| Crystal | System | Method | Remark | Total spin population on the B atoms [electrons] | Total spin population on the N atoms [electrons] |
|---|---|---|---|---|---|
| h-boron nitride | V$_\text{B}$, at the measured lattice, charge 0, spin 1/2, about C2v symmetry | r2SCAN on HSE06 geometries | may be spin-contaminated | 0.01 | 0.99 |